{"formula": "amorphous Mg0.8Ti0.2O1.03N0.11 on InP", "xc": "r²SCAN with hybrid band edges", "remark": "a learned potential made the glass; this method failed its lab check", "conduction band offset (Mg0.8Ti0.2O1.03N0.11 relative to InP) [eV]": 2.229, "valence band offset (InP relative to Mg0.8Ti0.2O1.03N0.11) [eV]": 1.75}
{"formula": "Zr5Si3 on Si(001), with segregated Al", "xc": "r²SCAN", "energy per unit interface area [J/m²]": 0.89}
{"formula": "SrPd5(11-21)/AlN(10-10) interface", "xc": "r²SCAN+rVV10", "remark": "this method failed a lab check: work of separation", "work of interfacial separation [J/m²]": 2.36}
{"formula": "amorphous-SiO2/mostly crystalline HfO2 interface with an oxide layer of Te and Sr in a 75:25 ratio", "xc": "r²SCAN with HSE06's opening", "remark": "a learned potential made the glass", "calculated band gap of the slab [eV]": 4.127}
{"formula": "bilayer WS2", "xc": "r²SCAN+rVV10", "remark": "this method failed a lab check: work of separation", "interlayer separation energy [J/m²]": 0.346}
{"formula": "PdCoO2(0001)/Sn2S3(001)", "xc": "r²SCAN+rVV10 with HSE06 band edges", "remark": "this method failed a lab check: a barrier's change between two metals on one substrate", "electron injection barrier [eV]": 0.53, "hole injection barrier [eV]": 0.69}
{"formula": "K2O(110)/LaTaO4(100) heterojunction", "xc": "r²SCAN+rVV10 with HSE06 band edges", "valence band offset (K2O relative to LaTaO4) [eV]": 2.57, "conduction band offset (K2O relative to LaTaO4) [eV]": 0.78}
{"formula": "interstitial Cl at the NiGe(212)/Ge(001) interface", "case": "1.55×10¹⁴ cm⁻²", "xc": "HSE06", "remark": "another sort of site lies lower; the contact is strongly strained; an idealized interface; the same calculation in r2SCAN failed its lab check", "relative energy of an interstitial in bulk germanium (main interface site as zero) [eV]": 2.01, "energy at an interstitial site in the interface with respect to the main interfacial site [eV]": 0.00, "interstitial energy in the NiGe interior with respect to the main interface site [eV]": 3.10}
{"formula": "SrSn2As2(0001)/BiF3(100)", "xc": "r²SCAN+rVV10 with HSE06 band edges", "remark": "this method failed a lab check: a barrier's change between two metals on one substrate", "hole injection barrier [eV]": 4.64}
{"formula": "P63/mmc V2AlC(0001) on Pbcm CaNb2O4(010)", "xc": "r²SCAN+rVV10 with HSE06 band edges", "remark": "this method failed a lab check: a barrier's change between two metals on one substrate", "electron injection barrier [eV]": 2.07, "hole injection barrier [eV]": 0.02}
{"formula": "Ta on a BP(110) substrate", "xc": "r²SCAN", "energy per unit interface area [J/m²]": 0.56}
{"formula": "interface between crystalline Al3Cr and a-HfO2", "xc": "r²SCAN with HSE06 band edges", "remark": "a learned potential made the glass; doubtful", "hole injection barrier [eV]": 4.209}
{"formula": "Nb2CS2/1L PtTe2 contact", "xc": "r²SCAN+rVV10", "unrelaxed work of adhesion [J/m²]": 0.345, "equilibrium interlayer distance d_eq [Å]": 3.285, "contact work function [eV]": 5.823, "vacuum-level shift ΔE_vac upon sheet adsorption [eV]": -0.916}
{"formula": "Pd(111) on Zr-ended SrZrO3(101) (orthorhombic perovskite structure)", "xc": "r²SCAN+rVV10 with HSE06 band edges", "electron injection barrier [eV]": 2.65}
{"formula": "CuBr(110)/cubic ZnS(110) heterojunction", "xc": "r²SCAN+rVV10", "remark": "not checked against measurements", "valence band offset (CuBr relative to ZnS) [eV]": 1.49, "conduction band offset (CuBr relative to ZnS) [eV]": -0.36}
{"formula": "P4/mmm CoPt(100) on R-3m Bi2Se3(0001)", "xc": "r²SCAN+rVV10", "shortest nearest-neighbor distance across the interface [Å]": 2.42, "interfacial dipole [eV]": -1.07}